DFT results

formula  space group  case  method  remark  hole mass (harmonic mean over directions) [m_e]
Sr₂OCl₂  Cmmm, No. 65  at a pressure of 1.5 GPa  revPBE  doubtful  2.148